compound	space group	case	method	remark	result
ordered RuGe0.5Si0.5	P4/mmm	(110) surface, 4.2 Å film	WC	doubtful: it includes the strain energy of another functional's geometry	surface energy 1.8 J/m2
Ga4PbSi	R3m	-	PBE	-	density of states within about 0.4 eV of the Fermi level 0.423 states/eV per atom
SbGaSe2Te	R3m	isolated sheet, 3 layers	r2SCAN	doubtful: it includes the strain energy of another functional's geometry	cleavage energy 0.1 J/m2
ordered NaAgSe0.5S0.5	P4mm	-	r2SCAN	-	calculated band gap 0.7 eV
1T-NiTe2	P-3m1	neutral Te vacancy, 27-atom cell, Te-rich	PBE+D3(BJ)	-	formation energy 1.7 eV
In2GaAlO6	P-6m2	-	PBEsol+D3(BJ)	-	calculated widest gap near the Fermi level 1.788 eV; calculated gap between filled and empty levels 1.788 eV
TiTaMo6	P4/mmm	Pb incorporated on the Ti sublattice, 1 in 4	MS2	-	density of states within about 0.4 eV of the Fermi level 0.688 states/eV per atom
InI	Cmcm	(001) surface, 11.7 Å film	HSE06	-	ionization energy 5.4 eV